| Compound | Space group | Method | Volume [Å³ per atom] |
|---|---|---|---|
| trigonal Cd6S4SeTe | P3m1 | MS-PBEl | 28.0 |